DFT results

Formula	Symmetry	Case	Method	Remark	Principal component of A(¹⁷O) with the smallest absolute value [MHz]	Intermediate-magnitude principal value of the ¹⁷O hyperfine tensor [MHz]	Principal component of A(¹⁷O) with the largest absolute value [MHz]	A_iso^core(¹⁷O) [MHz]
hafnia (HfO₂)	#29	N_{O}-Mg_{Hf} associate, charge +2, spin 1/2, on the O site with 3 Hf at a mean 2.10 Å, about C1 symmetry, nucleus: O with 1 N at 1.34 Å, 1 Mg at 2.09 Å and 2 Hf at 2.39 to 2.83 Å, 1.34 Å from the atom with the most spin	DFT-HSE06	the electron may be partly the host's own	12.9	15.3	-95.7	28.5